{"compound": "Sn2AgAs3", "space_group": "Cc", "system": "(13-1) slab", "method": "r²SCAN+rVV10", "γ_surf [J/m2]": 0.69}
{"compound": "CdPb2TeO6", "space_group": "C2/c", "system": "(001) slab", "method": "r2SCAN meta-GGA", "γ_surf [J/m2]": 0.76}